Calculated properties

Ba₃ZnCdSb₄ in Cm, No. 8 was studied in WC (remark: doubtful: it includes the strain energy of another functional's geometry), where its energy of mixing from Ba3Zn2Sb4 and Ba3Cd2Sb4 in the C2/m structure equals 5.702 meV/atom.